- bismuth gallium sulfide BiGa₂S₄ in P4/nnc: DFT (r2SCAN) largest principal value of the r2SCAN BTE lattice thermal conductivity tensor at room temperature 7.28 W/m·K
- zinc aluminum telluride Zn₃Al₂Te₆ in C2, temperature: 300: r2SCAN+rVV10 largest principal value of the r2SCAN BTE lattice thermal conductivity tensor at room temperature 5.87 W/m·K, direction-averaged phonon thermal conductivity of the isotopically pure crystal at room temperature from the Boltzmann transport equation with r2SCAN 5.66 W/m·K, 4-phonon to total scattering rate ratio for heat-carrying modes (phonon BTE, r2SCAN, 300 K) 9.3 %, phonon mean-free-path at a normalised accumulated thermal conductivity of 0.5 at room temperature (Peierls–Boltzmann equation, r²SCAN) 112.7 nm, aa component of the lattice thermal conductivity tensor at room temperature (BTE with r2SCAN force constants) 5.58 W/m·K, r2SCAN lattice thermal conductivity κL in the b direction at room temperature from the phonon Boltzmann equation 5.16 W/m·K